DFT results

Calculations on CGeSiSn (space group P3m1) (at 1 GPa) with r2SCAN+rVV10 yield a DOS near E<sub>F</sub> (about ±0.2 eV) of 0.167 states/eV per atom.